{"formula": "bare Mo(110) vs. a-SiO₂ (4.1 OH/nm²)", "case": "initial uptake of MoCl5 after the inhibitor methanesulfonic acid (100 Pa; a layer with a one-molecule gap in each cell wherever it stays), under 10 Pa of precursor", "xc": "transition-state theory on r2SCAN+rVV10 (no better than guessing on published processes)", "remark": "this method missed its lab check on sticking probabilities; first steps on ideal surfaces, not a film's selectivity; one patch of a glass that a learned potential made; the limits are for a further step that takes 1 s or no time; the slab has a lower form; this approach missed its lab check on selectivity; uptake on Mo(110) is rough", "lower limit of log10 of the uptake rate on Mo(110) over that on SiO2 (250 °C)": 9.6, "upper limit of log10 of the uptake rate on Mo(110) over that on SiO2 (250 °C)": 13.6}